First-principles data

ordered SbOBr0.5I0.5 (P4mm), 2D sheet, 1 layer
functional: LDA
remark: doubtful
ionization potential: 6.41 eV